{"compound": "Ga vacancy with 3 extra H atoms near the Al₂O₃/GaN(0001) interface", "system": "0.8 Å deep in GaN, interface 1, Ga-face (0001) GaN/Al₂O₃", "method": "r2SCAN meta-GGA", "remark": "one site in one model; includes a wider rearrangement of the stack; not checked against measurements", "energy released on binding 3 free H atoms, EF = E_CBM of GaN [eV]": 10.41}
{"compound": "Si vacancy with added 3 H near the interface of nitrided SiO2 on 4H-SiC(11-20)", "system": "interface 1, depth 2.2 Å on the 4H-SiC side", "method": "r2SCAN meta-GGA", "remark": "one site in one model; a nearby site is lower; a lower state of another sort isn't counted; not checked against measurements", "binding energy (positive if bound) relative to 3 free H atoms (Fermi level at the CBM of 4H-SiC) [eV]": 11.65}